Computed values

Ga at the Al position (Ga_Al) in MgY2Al (#123) (1 out of 8) was studied in DFT-HSE06, where its density of electronic states g(E) within roughly 0.4 eV on either side of the Fermi level equals 0.554 states/eV per atom. Within DFT-PBEsol, Au2In (#36) (remark: without LO-TO splitting) is found to have an ω_max(Γ) of 151 1/cm. A neutral Hf monovacancy (V_Hf) in HfWSi (#62) (24-atom supercell, referenced to the pure elements) was studied in r2SCAN+SOC (remark: doubtful: it includes the strain energy of another functional's geometry), where its defect formation energy equals 4.06 eV. Within HSE03, LiFeCl4 (I-4) is found to have a net magnetic moment μ of 0.83 μB/atom. A (010)-oriented surface of MgMnBi2S4Br2 (#12) (7.8 Å thick film) was studied in DFT-HSE06 (remark: not the ground state), where its surface formation energy equals 0.35 J/m2. Pt at the Pd position (Pt_Pd) in La2PdGe2 (#12) (1 out of 6) was studied in DFT-HSE06, where its ΔE_sub equals -0.39 eV. A (001)-oriented surface of Ni8SnAs2 (#2) (18.0 Å thick film) was studied in DFT-PBEsol, where its computed bandgap equals 0.00 eV. Within DFT-PBEsol, a (100)-oriented surface of Zr2N2O (#12) (9.5 Å thick film) is found to have a surface formation energy of 1.09 J/m2.